Computed values

* orthorhombic Cu₂CdSnS₂Se₂ in Fmm2, Bi_Se defect, 1 in every 8 substituted: DFT-PBEsol substitution energy E_sub 1.70 eV